AuCoNbY [Amm2], 12 GPa / LDA (remark: doubtful: the average over energy may be far from the value at the Fermi level itself, and can even change the other way) / electronic DOS in a window of about ±0.2 eV centered on the Fermi energy: 0.541 states/eV per atom
fcc yttrium(II) hydride / r2SCAN (remark: doubtful) / lowest optical-branch frequency at the BZ center (negative for an imaginary mode): 923.9 cm-1